DFT results

one Br atom on freestanding graphene with a single-ring hole passivated by 6 H atoms, one on each rim atom was studied in r²SCAN+rVV10 (remark: the atom probably desorbs more easily than it passes), where its zero-point correction to the barrier to pass through the sheet from where it lands equals 0.01 eV.

Within r²SCAN+rVV10, one S atom on freestanding graphene with a single-ring hole passivated by 6 H atoms, one on each rim atom (remark: a trap on the path costs more to leave) is found to have a zero-point correction to the barrier to pass through the sheet from where it lands of -0.01 eV.

one N atom on suspended graphene with a hexagonal hexavacancy whose 6 edge carbons are substituted with O was studied in r²SCAN+rVV10 (remark: bonds of the sheet break open; only between two bound sites, not for getting free; leaving the opening costs more), where its zero-point correction to the barrier to pass through the sheet from where it lands equals -0.02 eV.